We ran rev-vdW-DF2 on atomic I adsorbed on Si-terminated CoSi2(111) precovered with 2.7 Me-amd per nm² (1.49 nm² cell, Me-amd: N,N'-dimethylacetamidinate) (remark: this method missed its lab check on clean surfaces; the layer rearranges into a lower form than its reference; the layer has a lower arrangement that the search missed; the clean surface's cell may differ in width) and found that its ΔΔE_ads vs. clean surface (positive = weaker binding) is -0.29 eV. We ran optB88-vdW//rev-vdW-DF2 on adsorbed MoO2Br2 on Mo(321) with preadsorbed CO at 7.2 per nm² (1.11 nm² of surface per periodic cell) (remark: the same calculation in rev-vdW-DF2 missed its lab check on clean surfaces; the layer rearranges into a higher form than its reference, and a lower one may exist; it may split as it lands; an adsorbed state may be short-lived) and found that its ΔΔE_ads vs. clean surface (positive = weaker binding) is 1.72 eV. When adsorbed CH3CH2OH on the rhodium (111) surface already bearing 1.9 methylcyclopentadienyl groups per square nanometer (1.57 nm² of surface per periodic cell) is calculated with rev-vdW-DF2 (remark: this method missed its lab check on clean surfaces; the clean surface's cell may differ in width; it binds differently on the clean surface), the ΔΔE_ads vs. clean surface (positive = weaker binding) is 0.12 eV. When SiH2Cl2 adsorbed on Si-terminated IrSi(011) (axes b < a < c) precovered with 2.5 CH2CHCH2 per nm² (1.57 nm² of surface per periodic cell) is calculated with r2SCAN+rVV10//rev-vdW-DF2 (remark: the same calculation in rev-vdW-DF2 missed its lab check on clean surfaces; an adsorbed state may be short-lived), the ΔΔE_ads vs. clean surface (positive = weaker binding) is 0.12 eV.